Formula & System & Method & Remark & Result \\
\hline
hydroxylated α-cristobalite SiO2(101) with 4.9 single silanols per nm² & reaction O-SiMe2(NMe2)* + N2O → O-SiMe(NMe2)(OMe)* + N2 (oxidant's insertion; following O-H* + SiMe2(NMe2)2 → O-SiMe2(NMe2)* + HNMe2; the grafted Si is bonded to one O of the surface), 1.63 nm² slab cell & transition-state theory on RPBE//r²SCAN+rVV10 & not checked against measurements & log10 of the rate of crossing the barrier in s⁻¹ (from the gas at 1 Torr, per free site, 100 °C) -36.5; log10 of the rate of crossing the barrier in s⁻¹ (from the gas at 1 Torr, per free site, 200 °C) -28.2; log10 of the rate of crossing the barrier in s⁻¹ (from the gas at 1 Torr, per free site, 300 °C) -22.7; log10 of the rate of crossing the barrier in s⁻¹ (from the gas at 1 Torr, per free site, 400 °C) -18.9 \\
hydrogen-terminated silicon (110) with one Si-H bond per top-layer atom & etch step (*Si)(*SiH)SiF2 + H2O(g) → (*SiH)SiF2(OH) + *SiH (H2O breaking the Si-Si back bond; once the site has reacted with 1 HF), periodic slab with a lateral area of 1.25 nm² & transition-state theory on rev-vdW-DF2//r²SCAN+rVV10 & r2SCAN+rVV10 missed its lab check on barriers; a higher saddle may lie on the way & log10 of the rate of crossing the barrier in s⁻¹ (from the gas at 1 Torr, per free site, 25 °C) -9.0; log10 of the rate of crossing the barrier in s⁻¹ (from the gas at 1 Torr, per free site, 250 °C) -4.3; log10 of the rate of crossing the barrier in s⁻¹ (from the gas at 1 Torr, per free site, 600 °C) -1.7; log10 of the rate constant of crossing the barrier in s⁻¹ (from the adsorbed state, 25 °C) -3.0; log10 of the rate constant of crossing the barrier in s⁻¹ (from the adsorbed state, 250 °C) 2.8 \\